At the DFT (r2SCAN) level, InNbO4 in P2/c shows a lowest direct bandgap of the r²SCAN bands used as model input of 3.89 eV.